Mg5Rh4Pd (P4/mmm), (110) surface, 4.4 Å film / DFT-r2SCAN / mean distance to the nearest neighbour 2.632 Å / distance between the film's outermost nuclei 3.205 Å / shortest distance between two atoms 2.591 Å
Rh6NiAl5 (Cmmm), (010) surface, 12.6 Å film / DFT-PBEsol / mean distance to the nearest neighbour 2.520 Å / distance between the film's outermost nuclei 10.69 Å / shortest distance between two atoms 2.484 Å